Computed values

[TASK] B_Si–H near the interface of HfO₂/SiO₂ on Si₀.₇₅Ge₀.₂₅(001) biaxially strained to Si, 7.3 Å below interface 1 on the Si₀.₇₅Ge₀.₂₅ side, top SiO₂/Si₀.₇₅Ge₀.₂₅(001) interface (remark: one site in one model; one charge is only metastable; the same calculation in HSE06 missed its lab check): thermodynamic charge-state transition energy (0/-1) from the valence band top of Si₀.₇₅Ge₀.₂₅ = 1.11 eV
[HSE06] near-interface Ge vacancy in SiO₂/Si₀.₇₅Ge₀.₂₅(110) (Si₀.₇₅Ge₀.₂₅ pseudomorphic to Si), 8.7 Å from interface 1 on the Si₀.₇₅Ge₀.₂₅ side, at a site with 2 Ge and 2 Si nearest neighbours (remark: one site in one model; one charge is only metastable; this method missed its lab check): thermodynamic charge-state transition energy (+2/+1) from the valence band top of Si₀.₇₅Ge₀.₂₅ = -0.32 eV, depth of the (+2/+1) level below the Si₀.₇₅Ge₀.₂₅ conduction band minimum = 1.21 eV, trap energy E_T − E_V for the +2/+1 transition, with respect to the a-SiO₂ valence band = 3.51 eV, E_c − E(+2/+1), amorphous SiO₂ = 3.96 eV, thermodynamic charge-state transition energy (+1/0) from the valence band top of Si₀.₇₅Ge₀.₂₅ = -0.18 eV, depth of the (+1/0) level below the Si₀.₇₅Ge₀.₂₅ conduction band minimum = 1.07 eV
[HISS] interstitial H near the interface of pseudomorphic Si on Si0.75Ge0.25(001), 6.8 Å into the Si from interface 1, bonded to 2 Si at charge +1, bonded to 1 Si at charge -1 (remark: one site in one model; a metastable level in HSE06; the same calculation in HSE06 missed its lab check): thermodynamic charge-state transition energy (0/-1) from the valence band top of Si₀.₇₅Ge₀.₂₅ = 0.72 eV